Simulation summary

formula, symmetry, method, mixing enthalpy with respect to R-3m Cs4SnGeCl12 and R-3m Cs4SnGeI12 [meV atom⁻¹]
Cs4SnGeI7Cl5, P1, DFT (r2SCAN), 23.97